## Al1 Mo1 Rh2 [P4/mmm, #123]
PET-OMAD-S (machine-learned potential) results
arithmetic mean of the Voigt and Reuss shear moduli: 127.0 GPa
polycrystalline Young's modulus (Hill): 322.2 GPa
stiffness matrix element C11: 416.9 GPa
stiffness matrix element C12: 109.7 GPa
stiffness matrix element C13: 175.7 GPa
stiffness matrix element C33: 328.0 GPa

## Ga3PAs2 [Cmc21], on the lattice of Al3PAs2
HSE06 results
calculated bandgap: 1.67 eV

## Ba2Rh2Zn [R-3m]
SevenNet-0 (machine-learned potential) results
remark: doubtful: it relaxed to a cell whose proportions differ from the given one's by over 8%
stiffness matrix element C11: 57.04 GPa
stiffness matrix element C12: 28.05 GPa
stiffness matrix element C13: 0.01 GPa
stiffness matrix element C33: -0.03 GPa
stiffness matrix element C44: -0.01 GPa

## Ba3 O2 P2 Se6 [P-3m1, #164]
DD-RSH-CAM+SOC results
calculated E_g^dir: 2.590 eV